With r2SCAN+rVV10, we obtain for the (112) cristobalite-like germanium(IV) selenide surface (I-42d, #122) a γ_surf of 0.5 J m⁻².

Calculations on Sr4MgSiTe2Se (P63/mmc) with r2SCAN+rVV10 yield a net magnetic moment μ of 0.0 μB/atom.